{"compound": "V_O–N complex near the a-HfO2/a-In2O3 interface", "system": "at a depth of 0.0 Å in amorphous HfO2 from interface 1", "method": "HISS", "remark": "one site in one model; shallow levels aren't counted; includes a wider rearrangement of the stack", "energetically favored charge state with the Fermi level at the top of the valence band of amorphous In2O3 [e]": 4, "equilibrium defect charge in the n-type limit, EF = EC of amorphous In2O3 [e]": -1}